{"formula": "CAsF5N2OSe2", "sg": "#14", "case": "on the lattice of CAsF5N2OS2", "xc": "HISS", "theoretical E_g (direct) [eV]": 3.507}
{"formula": "Hf4TiAl3", "sg": "Fmmm", "case": "+4.5% biaxial strain in the (001) plane, other dimensions held", "xc": "GGA-PBEsol", "electronic DOS in a window of about ±0.2 eV centered on the Fermi energy [states/eV per atom]": 1.062, "strain-induced change in total energy [meV/atom]": 53.53, "average in-plane stress (σ_xx + σ_yy)/2 (tensile > 0) [GPa]": 9.617}
{"formula": "BaTeF6", "sg": "#5", "xc": "PET-MAD-S 1.6 (machine-learned potential)", "formation energy from the elements [eV/atom]": -3.00}
{"formula": "InAgSr6", "sg": "#139", "case": "-0.75% uniaxial strain along [110]", "xc": "r²SCAN", "volume per atom [Å3/atom]": 43.5}
{"formula": "TaCdNO2", "sg": "#99", "xc": "SevenNet-l3i5 (machine-learned potential)", "volume per atom [Å3/atom]": 13.9}
{"formula": "Mo3V", "sg": "#225", "case": "at 5 GPa", "xc": "revTPSS", "theoretical E_g [eV]": 0.00}
{"formula": "Ge2Bi2Se5", "case": "2D slab", "xc": "evGW0@PBEsol", "theoretical E_g [eV]": 0.95}
{"formula": "Al5Pt2Ta", "sg": "#139", "case": "on the lattice of TaNi2Al5", "xc": "MACE-MPA-0 (machine-learned potential)", "elastic modulus C44 [GPa]": 115.4, "ν (Hill average)": 0.340, "v_L (polycrystal) [km/s]": 6.123, "v_t (polycrystal) [km/s]": 3.013, "Debye characteristic temperature from elastic data [K]": 418.3}
{"formula": "ScSb", "sg": "#198", "xc": "PET-OMat-S (machine-learned potential)", "VRH shear modulus G [GPa]": 41.39, "Young's modulus (Voigt–Reuss–Hill average) [GPa]": 103.0, "elastic modulus C11 [GPa]": 133.4, "elastic modulus C12 [GPa]": 33.92, "elastic modulus C44 [GPa]": 36.58, "ν (Hill average)": 0.244}
{"formula": "LuLaO3", "sg": "#156", "case": "+1.6% biaxial strain in the (11-20) plane, other dimensions held", "xc": "mBJ", "hole eff. mass (directional harmonic avg.) [m₀]": 1.681}
{"formula": "ZnCu2Ag", "sg": "P4/mmm", "xc": "HSE12s", "theoretical E_g [eV]": 0.00}
{"formula": "Rb6O2ClBr", "sg": "#65", "xc": "GGA-PBEsol", "hole eff. mass (directional harmonic avg.) [m₀]": 1.129}